DFT results

Task: estimate the r2SCAN on HSE06 geometries result for the point defect $\mathrm{Ni_{i}}$ in alpha-alumina (spin-1/2 center with charge +3 and approximate inversion symmetry (C$_{i}$)).
Answer: N↑ − N↓ summed over all Al atoms 0.00 electrons, N↑ − N↓ summed over all Ni atoms 0.79 electrons and N↑ − N↓ summed over all O atoms 0.21 electrons